DFT results

| crystal | symmetry | case | theory | average distance from Ge to its 10 nearest neighbors [angstrom] |
|---|---|---|---|---|
| WSiGe | Cmmm | 1 + 1 superlattice | LDA | 2.650 |